{"compound": "monoclinic Mn₃Na₃GeO₈", "space_group": "C2/m", "method": "r2SCAN+U", "hole mass (at 5° from a) [m_e]": 1.9, "hole mass (along b) [m_e]": 4.4, "hole mass (at 5° from the normal to the ab plane) [m_e]": 32}
{"compound": "Ca2VIr3", "space_group": "P63/mmc", "method": "r²SCAN", "nearest neighbours (V–Ir) [Å]": 2.56, "nearest neighbours (Ca–Ca) [Å]": 2.87}
{"compound": "Pb4O2(SO4)(OH)2", "space_group": "P-1", "method": "r2SCAN+rVV10", "shear modulus [GPa]": 10.2, "Young's modulus [GPa]": 27.8, "Poisson ratio": 0.36, "density [g/cm³]": 7.23, "hydrostatic bulk modulus [GPa]": 32.0, "universal anisotropy index": 5.4, "measured": "density 6.9 g/cm³ (powder, given as specific gravity)"}
{"compound": "monoclinic Sr₂Ba₃", "space_group": "P2₁/m", "method": "r²SCAN", "electrons per atom (filled shells, Ba 5p)": 6.0, "band centre from the Fermi level (filled shells, Ba 5p) [eV]": -14.66}
{"compound": "orthorhombic PuFr₂O₃", "space_group": "Cmc2₁", "method": "r2SCAN+U", "sizes of spin moments (with spin-orbit coupling, Pu) [μB]": 3.10}
{"compound": "monoclinic YTlP₂S₆", "space_group": "P2₁", "method": "r²SCAN", "shear modulus [GPa]": 12.8, "Young's modulus [GPa]": 32.7, "Poisson ratio": 0.28, "density [g/cm³]": 3.78, "hydrostatic bulk modulus [GPa]": 22.7, "universal anisotropy index": 1.4}
{"compound": "monoclinic SrAg₂Rb₂Br₆", "space_group": "C2/m", "method": "r2SCAN+rVV10 shifted to the HSE06 gap", "refractive index at long wavelengths": 1.76, "electronic permittivity": 3.10, "refractive index at 589 nm": 1.80, "birefringence at long wavelengths": 0.066, "birefringence at 589 nm": 0.072, "Abbe number": 27}
{"compound": "tetragonal Tm₁₀S₁₉", "space_group": "P4₂/n", "method": "r²SCAN", "mean Bader basin volume (Tm) [Å³]": 13.9, "mean Bader basin volume (S) [Å³]": 22.5}
{"compound": "Zr4N3", "space_group": "C2/m", "method": "r²SCAN", "absorption of a small sphere in water (400 to 700 nm) [μm²/μm³]": 16, "absorption of a small sphere in water (700 to 1350 nm) [μm²/μm³]": 4.9}
{"compound": "LuP5O14", "space_group": "C2/c", "method": "r2SCAN+SOC", "valence spin splitting [meV]": 0.00, "valence spin splitting coefficient α [eV Å]": 0.00, "conduction spin splitting [meV]": 0.00, "conduction spin splitting coefficient α [eV Å]": 0.00}
{"compound": "Ti5WMn4", "space_group": "P4/mmm", "method": "r²SCAN", "nearest neighbours (Ti–Mn) [Å]": 2.66, "nearest neighbours (Ti–W) [Å]": 2.71}
{"compound": "MnAgAuGa", "space_group": "P-4m2", "method": "r²SCAN", "resistivity times mean free path along worst axis [×10⁻¹⁶ Ω m²]": 55.1}
{"compound": "orthorhombic Al₃TaTi₂", "space_group": "Cmmm", "method": "r²SCAN", "width of hyperbolic range [eV]": 0.00, "mean interband ε2 from 800 to 2500 nm": 30}
{"compound": "tetragonal Sn₃NiBa", "space_group": "I4mm", "method": "r²SCAN", "reflectance (450 nm) [%]": 55, "reflectance (550 nm) [%]": 56, "reflectance (633 nm) [%]": 59, "reflectance (650 nm) [%]": 59}
{"compound": "orthorhombic CaErO₄B", "space_group": "Pnma", "method": "r²SCAN", "hole mass (along c) [m_e]": 1.3, "hole mass (along a) [m_e]": 4.3, "hole mass (along b) [m_e]": 7.2}
{"compound": "Y3PtGa5", "space_group": "P-62m", "method": "r²SCAN", "electrons per atom (filled shells, Ga 4p)": 2.3, "band centre from the Fermi level (filled shells, Ga 4p) [eV]": -2.98}